Simulation summary

Ga7HgP4As4 (P1, triclinic), close dopant pair by LDA (remark: doubtful: it includes the strain energy of another functional's geometry) -> pair interaction energy (negative = attractive) -0.142 eV
Co2ZnAl3 (P4/mmm, tetragonal), (110) slab, film 8.1 angstroms in thickness by HSEsol (remark: doubtful: it includes the strain energy of another functional's geometry) -> surface energy σ 1.56 J/m²